| compound | space group | system | theory | remark | result | experiment |
|---|---|---|---|---|---|---|
| PSe | P-3m1 | +1.5% uniaxial strain parallel to [11-20] | PBE+D3(BJ) | - | cell volume per atom 19 Å³/atom | - |
| Ni2B | I4/mcm | - | DFT (PBEsol) | - | lattice constant a 4.920 Å; c-axis length 4.208 Å; volumetric mass density 8.358 g/cc; mean NN distance 2.108 Å | a = 4.993, c = 4.249 Å (CuAl2 type), density 7.9 g/cm³ (CuAl2 type) |
| KPt2S3 | R-3m | - | GW (G0W0 from PBEsol) | - | calculated VBM–CBM gap 2.0 eV | - |
| ordered In0.5Ga0.5S | P-6m2 | -2.25% uniaxial strain parallel to [1-100] | PBE+D3(BJ) | - | cell volume per atom 24 Å³/atom | - |
| α-WB | - | (001)-plane biaxial strain: +1.6% | DFT (r2SCAN) | - | electronic DOS in a window of about ±0.2 eV centered on the Fermi energy 0.287 states/eV per atom; strain energy 9.971 meV per atom; average in-plane normal stress (+ tensile, − compressive) 9.848 GPa | - |
| CoAg | R-3m | - | optB88-vdW | - | total magnetic moment per atom 0.9 Bohr magnetons per atom | - |
| ScTaC2 | P4/mmm | - | PET-OMAD-S (machine-learned potential) | - | cell volume per atom 11 Å³/atom | - |
| ordered Ge0.1Si0.9 | I-4 | - | GFN1-xTB (tight binding) | doubtful | m_e* 0.37 m_0 | - |
| ordered ZnSe0.4Te0.6 | R3m | (10-10)-plane biaxial strain: -2% | DFT (PBE) | - | cell volume per atom 26 Å³/atom | - |
| Zn4SSeTe2 | Amm2 | - | DFT (PBEsol) | - | cell volume per atom 24 Å³/atom | - |
| hcp Sc | - | - | DFT (r2SCAN) | - | electronic DOS in a window of about ±0.2 eV centered on the Fermi energy 1.936 states/eV per atom; mean Fermi speed 2.358 10⁵ m/s | - |
| rutile TiO2 | P42/mnm | +0.75% uniaxial strain parallel to [001] | DFT (PBEsol) | - | average Poisson strain -0.258 % | - |